Simulation summary

## HfZr₂WCl₁₂ (R3̄m, No. 166)
LDA results
remark: doubtful
density of states N(E) averaged over approximately EF ± 0.4 eV: 0.430 states/eV per atom

## CrTiNbN₃ (P3̄m1, No. 164), +1.2% strain applied along the [0001] axis
rSCAN results
density of states N(E) averaged over approximately EF ± 0.4 eV: 0.399 states/eV per atom
spin polarisation of the electronic states near the Fermi level: 0.40 %
maximum local spin moment: 2.565 μ_B

## TiMo₂PtS₈ (P3m1, No. 156), ε_biax = +1% in the (0001) plane
GFN1-xTB (tight binding) results
remark: doubtful: it relaxed to a cell whose proportions differ from the given one's by over 8%
density of states N(E) averaged over approximately EF ± 0.4 eV: 0.509 states/eV per atom
elastic strain energy: 1.438 meV/atom
half-trace of the in-plane stress tensor (compression negative): 1.384 GPa

## Pt₂Ni₂GeSi (Cm, No. 8), lattice parameters set to Pt₂Pd₂GeSi values
GGA-PBE results
density of states N(E) averaged over approximately EF ± 0.4 eV: 0.463 states/eV per atom

## Hf₄Al₃C₆ (P6₃/mmc, No. 194)
GGA-PBEsol results
density of states N(E) averaged over approximately EF ± 0.4 eV: 0.084 states/eV per atom

## W₄Mo₃N₇ (P6̄m2, No. 187), ε_biax = +1.2% in the (112̄0) plane
GGA-PBE results
density of states N(E) averaged over approximately EF ± 0.4 eV: 0.566 states/eV per atom

## Nb₃Al₃C₅ (P6₃/mmc, No. 194), lattice parameters set to Hf₃Al₃C₅ values
GGA-PBE results
density of states N(E) averaged over approximately EF ± 0.4 eV: 0.328 states/eV per atom

## B2 MgY (Pm-3m), started as Pmma
RPBE results
density of states N(E) averaged over approximately EF ± 0.4 eV: 1.067 states/eV per atom
Voigt–Reuss–Hill shear modulus: 23.13 GPa
Hill Young's modulus EH: 58.06 GPa
total energy with respect to the CsCl structure type: 0.31 meV/atom
polycrystalline Poisson's ratio ν (Hill average): 0.255
isotropic aggregate VP: 4.619 km s⁻¹
lab value: shear modulus 26.8 GPa (Voigt average from measured stiffnesses)

## TaSi₇C₈ (P3m1, No. 156)
revPBE results
density of states N(E) averaged over approximately EF ± 0.4 eV: 0.164 states/eV per atom

## In5AlN3As3 (Cm), +1.5% uniaxial strain along [010]
GGA-PBE results
density of states N(E) averaged over approximately EF ± 0.4 eV: 0.060 states/eV per atom
elastic strain energy: 1.130 meV/atom
uniaxial stress σ (positive in tension): 1.300 GPa

## VMo3C2 (Pc), +1% biaxial strain in the (001) plane
GGA-PBEsol results
density of states N(E) averaged over approximately EF ± 0.4 eV: 0.585 states/eV per atom
elastic strain energy: 3.632 meV/atom
half-trace of the in-plane stress tensor (compression negative): 5.106 GPa

## Y₂Ru₂GeSi (Pmn2₁, No. 31)
PW91 results
density of states N(E) averaged over approximately EF ± 0.4 eV: 0.679 states/eV per atom

## SnGe₇Pb₄ (Cm, No. 8)
r²SCAN results
density of states N(E) averaged over approximately EF ± 0.4 eV: 0.186 states/eV per atom

## TiMo₂ReSe₈ (P6̄m2, No. 187)
LDA results
remark: doubtful
density of states N(E) averaged over approximately EF ± 0.4 eV: 0.356 states/eV per atom

## Hf3Co4Ni2Si6 (C2/m)
GGA-PBEsol results
density of states N(E) averaged over approximately EF ± 0.4 eV: 0.613 states/eV per atom
energy relative to the ordered F222 structure: -3.056 meV/atom

## MnFe₂Pt₄Ni₅ (P4mm, No. 99), +3% strain applied along the [001] axis
r²SCAN results
density of states N(E) averaged over approximately EF ± 0.4 eV: 0.554 states/eV per atom
spin polarisation of the electronic states near the Fermi level: -39.50 %
maximum local spin moment: 3.814 μ_B

## CrNbS2O10 (P4)
GGA-PBEsol results
remark: doubtful
density of states N(E) averaged over approximately EF ± 0.4 eV: 0.269 states/eV per atom
spin polarisation of the electronic states near the Fermi level: 48.05 %

## Nb₃TaO₈ (C222, No. 21), at p = 16 GPa
LAK results
remark: doubtful: the average over energy may be far from the value at the Fermi level itself, and can even change the other way
density of states N(E) averaged over approximately EF ± 0.4 eV: 0.142 states/eV per atom

## Pt₅Al₃ (Pbam, No. 55), ε_biax = +1.2% in the (001) plane
GGA-PBE results
density of states N(E) averaged over approximately EF ± 0.4 eV: 0.269 states/eV per atom

## Hf₃ZrNb₂N₆ (P3m1, No. 156), ε_biax = +1.2% in the (0001) plane
r²SCAN results
density of states N(E) averaged over approximately EF ± 0.4 eV: 0.373 states/eV per atom
half-trace of the in-plane stress tensor (compression negative): 5.574 GPa

## Cu₂CdSnO₄ (P312, No. 149), ε_biax = +1% in the (101̄0) plane
LDA results
density of states N(E) averaged over approximately EF ± 0.4 eV: 0.186 states/eV per atom

## ZrTiN₂ (Cm, No. 8)
LDA results
density of states N(E) averaged over approximately EF ± 0.4 eV: 0.365 states/eV per atom
energy relative to the ordered C2/m structure: 11.38 meV/atom

## Pb₉Si₇ (Cm, No. 8)
LAK results
density of states N(E) averaged over approximately EF ± 0.4 eV: 0.144 states/eV per atom

## Hf₂TiWSi₈ (C222, No. 21), shear strain of +1.12% between the [001] and [100] directions
r²SCAN results
density of states N(E) averaged over approximately EF ± 0.4 eV: 0.285 states/eV per atom

## delta-MoN (P63mc), +1% biaxial strain in the (0001) plane
r²SCAN results
density of states N(E) averaged over approximately EF ± 0.4 eV: 0.378 states/eV per atom

## Ni₈Ge₃Si (Pmm2, No. 25), +1.5% strain applied along the [010] axis
GGA-PBEsol results
density of states N(E) averaged over approximately EF ± 0.4 eV: 0.552 states/eV per atom
elastic strain energy: 2.068 meV/atom
uniaxial stress σ (positive in tension): 3.847 GPa

## Cu₂PI (P6̄m2, No. 187), at p = 6 GPa
LDA results
density of states N(E) averaged over approximately EF ± 0.4 eV: 0.328 states/eV per atom

## ThReB4 (Cmmm), -1% biaxial strain in the (001) plane
TPSS results
density of states N(E) averaged over approximately EF ± 0.4 eV: 0.249 states/eV per atom

## YScNi₂Ga₁₀ (Pmmm, No. 47), shear strain of +1.5% between the [100] and [001] directions
LDA results
density of states N(E) averaged over approximately EF ± 0.4 eV: 0.359 states/eV per atom
elastic strain energy: 0.386 meV/atom
τ_shear: 0.617 GPa

## Al₄HfZrC₅ (R3m, No. 160), ε_biax = -0.8% in the (0001) plane
GGA-PBE results
density of states N(E) averaged over approximately EF ± 0.4 eV: 0.155 states/eV per atom
elastic strain energy: 2.205 meV/atom
half-trace of the in-plane stress tensor (compression negative): -3.797 GPa

## Ni₇AuIn₄ (P2/m, No. 10)
WC results
density of states N(E) averaged over approximately EF ± 0.4 eV: 0.717 states/eV per atom

## La3Ta2N3O4 (I-4m2)
r²SCAN results
density of states N(E) averaged over approximately EF ± 0.4 eV: 0.256 states/eV per atom